Computed values

formula; space group; system; method; result
Al1 Cd1 Cu1 S3; Cm, No. 8; neutral sulfur-site vacancy (next to 2 Al, 1 Cd and 1 Cu), 36-atom simulation cell; DFT-r2SCAN; "average outward breathing displacement of the defect's nearest neighbours -0.133 Å; max. displacement of host atoms 0.947 Å"
Fr1 I2 K1; R-3m, No. 166; -; DFT-HSE06; "calculated minimum direct band gap 4.555 eV; hole eff. mass (directional harmonic avg.) 1.210 m₀"